First-principles data

ScTi3As2 (space group I4mm); r2SCAN, for the best-conducting or the mean polarisation (remark: above a zero of ε1 at 0.84 eV that is too damped to count); Epl of the lowest plasmon mode (best-conducting or average polarization): 18.95 eV
TaTe4I (space group P-1); r2SCAN+D4; mean atomic volume: 33.3 Å^3/atom
LuSeBr (space group Pmmn); r2SCAN+D4 (remark: or more); maximum eigenvalue of the hole effective-mass tensor: 50 mₑ
KMg4As3 (space group P4/mmm); r2SCAN+rVV10; mean atomic volume: 25.0 Å^3/atom